Calculated properties

crystal  symmetry  theory  polycrystalline shear wave velocity [km s⁻¹]  θ_D from elastic constants [K]
Zr3Te2Se  #155  HISS  3.081  361.2
Sc4Fe3RuIn4  #44  PET-OMat-S (machine-learned potential)  2.505  318.7